GGA-PBEsol gives the Cu_Si substitutional defect at the (011) twin boundary of MnP-type NiSi (solute coverage 1.51 atoms/nm²) (remark: not checked against measurements; the solute's site lies off the boundary plane) a segregation energy from the same sort of site in bulk NiSi (negative if bound) (most stable site) of 0.10 eV.